First-principles data

Formula; Symmetry; Method; V_0 (MLIP-relaxed structure) [Å³/atom]; E_f (MLIP energies, MLIP-relaxed geometries) [eV atom⁻¹]; Energy relative to competing phases from a machine-learning potential at its own optimized geometries [meV/atom]
ThCoBe; No. 189; the learned potential PET-OMATPES, at its own relaxed structure and not DFT's; 16.77; -0.090; 118
CsNi3PbS2; R-3m; the learned potential PET-OMATPES, at its own relaxed structure and not DFT's; 24.58; -0.498; 82
SrLa5Cd2; P4/mmm; the learned potential PET-MAD, at its own relaxed structure and not DFT's; 33.65; -0.168; 15
WBeB; No. 194; the learned potential PET-MAD, at its own relaxed structure and not DFT's; 9.13; -0.247; 132
Rb2Cd2In3As; P4/nmm; the learned potential PET-MAD, at its own relaxed structure and not DFT's; 30.13; -0.287; 55
Mo6NH2; No. 162; the learned potential PET-MAD, at its own relaxed structure and not DFT's; 11.67; -0.033; 111
PaTaC2; No. 166; the learned potential PET-MAD, at its own relaxed structure and not DFT's; 13.55; -0.783; 49
Nb2Te; No. 123; the learned potential PET-MAD, at its own relaxed structure and not DFT's; 21.86; -0.343; 9
PtBe3; No. 223; the learned potential PET-MAD, at its own relaxed structure and not DFT's; 10.10; -0.448; 121
Li2TaP2; No. 164; the learned potential PET-MAD, at its own relaxed structure and not DFT's; 15.53; -0.727; 121
Be2AlP2; No. 164; the learned potential PET-MAD, at its own relaxed structure and not DFT's; 13.43; -0.281; 181
Au2Zn2Sb; No. 139; the learned potential PET-MAD, at its own relaxed structure and not DFT's; 18.76; -0.062; 133
Cs3BN2; No. 13; the learned potential PET-MAD, at its own relaxed structure and not DFT's; 25.13; -0.508; 29
Ba2Pt2Hg; No. 71; the learned potential PET-MAD, at its own relaxed structure and not DFT's; 27.03; -0.787; 28
CaLa3Zn4Te2; No. 166; the learned potential PET-MAD, at its own relaxed structure and not DFT's; 27.08; -0.989; 18
Zr2SeI2; No. 164; the learned potential PET-MAD, at its own relaxed structure and not DFT's; 28.52; -1.148; 104
Ba2Pd2Bi; Immm; the learned potential PET-MAD, at its own relaxed structure and not DFT's; 28.55; -0.792; 77
Cd2NI; No. 62; the learned potential PET-MAD, at its own relaxed structure and not DFT's; 25.38; -0.116; 161